{"formula": "orthorhombic ZrSi₂", "sg": "Cmcm", "case": "P trapped at a vacancy of Zr, P next to 2 Si and 5 Zr, one Si atom moved from its own site to a site of Zr, including the vacancy's formation, P taken from P2 gas, removed Zr referred to the pure element", "xc": "DFT-r2SCAN", "remark": "not checked against measurements", "solution energy without ZPE correction [eV]": 3.26, "dissolution energy including zero-point vibrational energy [eV]": 3.29}